DFT results

crystal  space group  method  mean separation ⟨d⟩ between zinc and its 8 closest neighbors [Å]
Mg3ZnY2Si4  Fmmm  DFT-r2SCAN  2.784